First-principles data

Q: What does HSE06 give for NaHBrCl in Cm?
A: The calculated band gap is 5.82 eV.

Task: estimate the r²SCAN result for EuRh2Ge2 in I4/mmm.
Answer: shear modulus 66.0 GPa, Young's modulus 164 GPa, Poisson ratio 0.24, density 9.11 g/cm³, hydrostatic bulk modulus 105 GPa and universal anisotropy index 0.30

Task: estimate the r²SCAN result for intermetallic PdAu2Zn in #139.
Answer: bulk modulus 149 GPa

Q: What does r²SCAN give for La6Au2N in P21/c?
A: The magnetic moment is 0.07 μB/atom.

Q: What does r²SCAN give for YNi4P3 in P4/mmm?
A: The mean Bader basin volume (Y) is 13.6 Å³, the mean Bader basin volume (Ni) is 11.2 Å³ and the mean Bader basin volume (P) is 15.4 Å³.

Q: What does r²SCAN give for Ca3TaAs3O in #62?
A: The electrons per atom (filled shells, Ta 5d) is 3.5, the band centre from the valence band top (filled shells, Ta 5d) is -2.76 eV, the electrons per atom (filled shells, As 4s) is 1.7, the band centre from the valence band top (filled shells, As 4s) is -9.66 eV, the electrons per atom (filled shells, As 4p) is 4.5 and the band centre from the valence band top (filled shells, As 4p) is -1.48 eV.

Q: What does r2SCAN+rVV10 give for HfZr2Se6 (hafnium zirconium selenide) in #164?
A: The volume is 25.5 Å³/atom.

Q: What does r2SCAN+U+rVV10 give for Cs2VI5 (cesium vanadium iodide) in #42?
A: The energy above hull is 62 meV/atom, the density is 4.20 g/cm³ and the formation energy with spin-orbit coupling is -1.147 eV/atom.